Simulation summary

| crystal | symmetry | method | result |
|---|---|---|---|
| Cs3PO4 | #62 | HSE06 | computed band gap 5.2 eV |
| Tl2Pb2USe6 | #12 | r2SCAN+rVV10 shifted to the HSE06 gap | refractive index at long wavelengths 2.95; electronic permittivity 8.68; refractive index at 589 nm 3.50; birefringence at long wavelengths 0.254; birefringence at 589 nm 0.547; onset of direct absorption at 1 per μm 2.23 eV |
| Tl2PbThSe4 | #10 | r2SCAN+rVV10 | nearest neighbours (Th–Se) 2.88 Å; nearest neighbours (Pb–Se) 3.06 Å; nearest neighbours (Tl–Se) 3.23 Å |
| CaBeO2 | P3121 | r2SCAN with spin–orbit coupling | valence spin splitting 0.00 meV; conduction spin splitting 0.00 meV |